* the gas-phase oxidative addition Co(CO)3 + CH4 → CoH(CH3)(CO)3: ωB97X-D3(BJ) (remark: a species has a lower, rearranged form) reaction entropy at 298 K and 1 bar -122.4 J/(mol K), zero-point contribution to the reaction enthalpy -0.1 kJ/mol
* bimolecular gas-phase insertion step SiHCl + HfI$_4$ → Hf(SiHClI)I$_3$: ωB97X-D3(BJ) (remark: the bond is only partly broken in the product) reaction entropy at 298 K and 1 bar -150.0 J/(mol K), zero-point contribution to the reaction enthalpy 8.8 kJ/mol
* gas-phase proton-transfer reaction Sn(CH$_3$)$_2$Cl$_2$ + HCl → Sn(CH$_3$)Cl$_3$ + CH$_4$: ωB97X-D3(BJ) reaction entropy at 298 K and 1 bar -13.0 J/(mol K), zero-point contribution to the reaction enthalpy 7.9 kJ/mol
* protonolysis channel of the gas-phase HfF$_4$ + CH$_3$CH(CH$_3$)OH reaction leading to Hf(CH$_3$CH(CH$_3$)O)F$_3$ + HF: ωB97X-D3(BJ) reaction entropy at 298 K and 1 bar -6.0 J/(mol K), zero-point contribution to the reaction enthalpy -7.1 kJ/mol
* gas-phase proton-transfer reaction ScHBr$_2$ + H$_2$ → ScH$_2$Br + HBr: ωB97X-D3(BJ) reaction entropy at 298 K and 1 bar 23.8 J/(mol K), zero-point contribution to the reaction enthalpy -0.5 kJ/mol
* the gas-phase ligand exchange MoF6 + Al(N(CH3)2)3 → Mo(N(CH3)2)F5 + Al(N(CH3)2)2F: ωB97X-D3(BJ) reaction entropy at 298 K and 1 bar 47.5 J/(mol K)
* gas-phase proton-transfer reaction SiH$_3$N(CH$_3$)$_2$ + PH$_3$ → PH$_2$SiH$_3$ + HN(CH$_3$)$_2$: ωB97X-D3(BJ) reaction entropy at 298 K and 1 bar 13.3 J/(mol K), zero-point contribution to the reaction enthalpy 8.8 kJ/mol
* the gas-phase silylation Rh(MeCp)(chd) + SiH4 → Rh(SiH3)(chd) + MeCpH, MeCpH: 1-methylcyclopentadiene, chd: 1,3-cyclohexadiene: ωB97X-D3(BJ) reaction entropy at 298 K and 1 bar 66.1 J/(mol K), zero-point contribution to the reaction enthalpy 3.0 kJ/mol